Simulation summary

tetragonal As1 F1 La1 Rh1(101) [P4/nmm], thickness t = 7.3 Å; OFR2 (remark: doubtful: it includes the strain energy of another functional's geometry); surface energy: 1.14 J/m²
trigonal Co2 Fe2 Ni1 Pt1(10-10) [P-3m1], thickness t = 3.5 Å; WC (remark: doubtful: it includes the strain energy of another functional's geometry); surface energy: 2.41 J/m²
monoclinic Sc3 Si1 Te2(010) [C2/m], thickness t = 12.0 Å; HSE12 (remark: doubtful: it includes the strain energy of another functional's geometry); surface energy: 1.47 J/m²
LiMnIrO6 [P312], (11-20) surface, 7.5 Å film; DFT-PBEsol; surface energy: 0.52 J/m²
Co2Pt2Cu [Imm2], (010) surface, 7.2 Å film; GAM (remark: doubtful: it includes the strain energy of another functional's geometry); surface energy: 1.78 J/m²
orthorhombic Co1 Ge2 Hf3(001) [Pnma], thickness t = 15.4 Å; DFT (r2SCAN); surface energy: 1.92 J/m²
Ni3Sn-type UPt3(0001), thickness t = 9.9 Å; DFT (LDA); surface energy: 1.62 J/m²
trigonal Mg1 P2 Zn2(11-20) [P-3m1], thickness t = 5.9 Å; DFT (r2SCAN); surface energy: 0.93 J/m²
Au2Ag [I4/mmm], (001) surface, 18.4 Å film; DFT (r2SCAN); surface energy: 0.91 J/m²
tetragonal Al3 Nb1 Pd2(101) [P4/mmm], thickness t = 5.6 Å; PET-OMat-S (machine-learned potential); surface energy: 1.57 J/m²
tetragonal Rh2 Ta1(001) [I41/amd], thickness t = 12.0 Å; DFT (r2SCAN); surface energy: 2.81 J/m²
Zr8Au [I4/mmm], (001) surface, 8.4 Å film; PET-MAD-S 1.6 (machine-learned potential); surface energy: 1.68 J/m²
trigonal Al1 Au6 La2(11-20) [P-3m1], thickness t = 9.4 Å; r²SCAN+SOC (remark: doubtful: it includes the strain energy of another functional's geometry); surface energy: 0.94 J/m²
orthorhombic Mo2 Ta1 W1(100) [Immm], thickness t = 11.1 Å; PET-OMAD-S (machine-learned potential); surface energy: 3.73 J/m²
CoIn6Bi2 [P-62m], (10-10) surface, 6.9 Å film; DFT (r2SCAN); surface energy: 0.34 J/m²
tetragonal Ge1 Sc1 Sm1(100) [I4/mmm], thickness t = 4.3 Å; DFT-PBEsol; surface energy: 1.05 J/m²
tetragonal Ag1 Pd1 Zr1(100) [I4mm], thickness t = 8.7 Å; r²SCAN+SOC (remark: doubtful: it includes the strain energy of another functional's geometry); surface energy: 2.04 J/m²
triclinic LiC2HO2(010) [P-1], thickness t = 9.4 Å; DFT-PBEsol; surface energy: 0.29 J/m²
cubic ordered Ta0.5Nb0.5W(110) [Fm-3m], thickness t = 11.3 Å; r²SCAN+SOC; surface energy: 2.99 J/m²
monoclinic Ca1 Ga1 Li1 N2(010) [P21/c], thickness t = 3.4 Å; r²SCAN+D4; surface energy: 1.46 J/m²
orthorhombic ordered Ba0.75Sr0.25(001) [Cmcm], thickness t = 10.3 Å; r²SCAN+SOC (remark: doubtful: it includes the strain energy of another functional's geometry); surface energy: 0.34 J/m²
tetragonal Bi1 O1 S1(100) [I4/mmm], thickness t = 5.9 Å; DFT (r2SCAN); surface energy: 0.74 J/m²
tetragonal Ir2 Ni1 Sc3(101) [P4/mmm], thickness t = 12.0 Å; PET-OMat-S (machine-learned potential); surface energy: 1.85 J/m²
tetragonal Mg1 Pt1 Zr2(110) [P4mm], thickness t = 4.7 Å; mBEEF (remark: doubtful: it includes the strain energy of another functional's geometry); surface energy: 1.41 J/m²